HSE06-D3(BJ)//r²SCAN+rVV10 with a CCSD(T) cluster correction gives the etch step (*Si)3CH + HCl(g) → (*Si)2CH2 + *SiCl (HCl breaking the C-Si back bond) on 4H-SiC(000-1), with one H on each top C atom (0.98 nm² cell) (remark: not checked against measurements; on the hexagonally stacked one of this polytype's two terraces) an adsorption energy E_ads before reaction (negative = exothermic) of -0.17 eV. RPBE//r²SCAN+rVV10 predicts that the ligand transfer F* + SnCl4 → Cl* + SnFCl3, which hands Cl to a top Zn atom (originally bonded to 4 F and 1 O) on fluorinated wurtzite ZnO (10-10) surface with an F coverage of 11.9 nm⁻² (simulation cell with a 1.34 nm² cross-section parallel to the surface) (remark: not checked against measurements; the surface is metastable, as it has a lower form) has an E_ads before reaction (negative = bound) of 0.51 eV, a net reaction energy including product desorption, relative to the separated reactants of -0.07 eV, a reaction energy from the separated reactants to the adsorbed products, before desorption of 0.41 eV and an energy change on desorption of the gaseous product of -0.49 eV. ωB97M-V//r²SCAN+rVV10 with a CCSD(T) cluster correction predicts that the reaction N-H* + AlMe2(OiPr) → N-AlMe(OiPr)* + CH4 (first ligand exchange) on alpha-cristobalite SiO2 (101) with NH2 sites at an areal density of 4.9 per nm² (cell cross-section 1.63 nm² parallel to the surface) (remark: not checked against measurements; the surface is metastable, as it has a lower form) has an E_ads before reaction (negative = bound) of -1.64 eV, an overall reaction energy, from separated reactants to separated products of -2.29 eV, a reaction energy from separated reactants to adsorbed products, before desorption of -2.44 eV and a ΔE_des of the gaseous product of 0.16 eV. RPBE//r²SCAN+rVV10 gives the etch step CH2F2(g) → CH2F (on 1 O and 1 Ti) + F (on 1 Ti) (CH2F2 breaking its C-F bond) on bare anatase TiO2(101) (1.16 nm² cell) (remark: not checked against measurements) an adsorption energy E_ads before reaction (negative = exothermic) of 0.05 eV and an E(product) − E(separated reactants) of -0.47 eV. r²SCAN+rVV10 predicts that the reaction O-H* + ZrCp(NMe2)3 → O-Zr(NMe2)3* + CpH (first ligand exchange) on hydroxylated monoclinic ZrO2(-111) with 4.5 bridging OH/nm² (cell cross-section 1.33 nm² parallel to the surface) (remark: not checked against measurements; a more strongly bound state lies off this path) has an E_ads before reaction (negative = bound) of -1.42 eV. HSE06-D3(BJ)//r²SCAN+rVV10 with a ωB97M-V cluster correction predicts that the etch step H2O2(g) → H2O (near the surface, with no covalent bond to it) + O (on the site's own Si and its neighbour Si), with the surface's Si-Si (the named bond) parted (the first reaction of H2O2 near the Si-Si dimer bond of (*O)(*Si)(*SiH)SiH; O inserted in one of its back bonds) on Si(100)-(2×1) slab fully H-capped at the dimers, one H per dimer atom (simulation cell with a 1.18 nm² cross-section parallel to the surface) (remark: not checked against measurements) has an E_ads before reaction (negative = bound) of -0.33 eV and an E(product) − E(separated reactants) of -5.93 eV. HSE06-D3(BJ)//r²SCAN+rVV10 gives the reaction GaH(g) + H* → GaH2* (insertion in a surface bond) at a surface In atom on H-covered InN(0001) (H on three top atoms in four, 1.30 nm² cell) (remark: not checked against measurements) an E_ads before reaction (negative = bound) of -2.57 eV. r²SCAN+rVV10 predicts that the reaction N-H* + GaEt3 → N-GaEt2* + C2H6 (first ligand exchange) on β-Si3N4(0001) terminated with 6.0 NH2 and 6.0 NH groups per nm² (cell cross-section 1.50 nm² parallel to the surface) (remark: not checked against measurements) has an E_ads before reaction (negative = bound) of -1.21 eV, an overall reaction energy, from separated reactants to separated products of -0.95 eV, a reaction energy ΔE, separated reactants → separated products, at the most favorable site found of -1.20 eV, a reaction energy from separated reactants to adsorbed products, before desorption of -1.25 eV and a ΔE_des of the gaseous product of 0.30 eV. RPBE//r²SCAN+rVV10 gives the reaction BH3(g) → BH2* + H* (dissociative adsorption) at the two atoms of one dimer (bare Si and bare Si) on clean Si0.25Ge0.75(001)-2×1, strained to the lattice of Si (−3.0%) (2.36 nm² cell) (remark: not checked against measurements; one random arrangement of the alloy) an E_ads before reaction (negative = bound) of -1.53 eV and an energy of the product relative to the separated reactants of -1.49 eV. rev-vdW-DF2//r²SCAN+rVV10 predicts that the ligand transfer F* + AlCl3 → Cl* + AlFCl2, which hands Cl to a top Ga atom (originally bonded to 3 F and 2 O) on fluorinated β-Ga2O3(010) with 11.6×10¹⁴ F/cm² (simulation cell with a 1.37 nm² cross-section parallel to the surface) (remark: not checked against measurements; the surface is metastable, as it has a lower form) has an E_ads before reaction (negative = bound) of -2.15 eV, a net reaction energy including product desorption, relative to the separated reactants of -0.63 eV, a reaction energy from the separated reactants to the adsorbed products, before desorption of -2.16 eV and an energy change on desorption of the gaseous product of 1.53 eV. rev-vdW-DF2//r²SCAN+rVV10 gives the etch step (*Ge)2(*SiH)GeH + HF(g) → (*Ge)2(*SiH)GeF + H2(g) (HF replacing H) on Si0.5Ge0.5(100)-(2×1), with one H on each dimer atom (1.22 nm² cell) (remark: not checked against measurements; one random arrangement of the alloy) an E_ads before reaction (negative = bound) of -0.19 eV, a net reaction energy including product desorption, relative to the separated reactants of -0.40 eV, a reaction energy from the separated reactants to the adsorbed products, before desorption of -0.45 eV and an energy change on desorption of the gaseous product of 0.05 eV. r²SCAN+rVV10 predicts that the reaction SiCl4(g) → SiCl3* + Cl* (dissociative adsorption) at two bonded surface atoms (bare Ge and bare Ge) on otherwise hydrogen-terminated Ge(110) surface (cell cross-section 1.36 nm² parallel to the surface) (remark: not checked against measurements) has an E_ads before reaction (negative = bound) of -0.36 eV and an energy of the product relative to the separated reactants of -1.50 eV.